Simulation summary

When the decomposition of surface-bound CH$_{3}$CH(CH$_{3}$)CH$_{2}$C(CH$_{3}$)CH$_{3}$ to surface-bound CH$_{3}$CH(CH$_{3}$)CHC(CH$_{3}$)CH$_{3}$ and hydrogen adatom on Ru(0001) is calculated with rev-vdW-DF2 (remark: not checked against measurements), the reaction energy E$_{rxn}$, non-interacting separate adsorbates is -0.57 eV.

We ran optB88-vdW//rev-vdW-DF2 on the reaction Mo(PF2)2(PF3)* → Mo(PF2)(PF3)* + PF2* on Mo(110) (remark: this method puts whole depositions too far uphill; a ligand is bound by another atom than usual) and found that its reaction energy E$_{rxn}$, non-interacting separate adsorbates is -0.04 eV.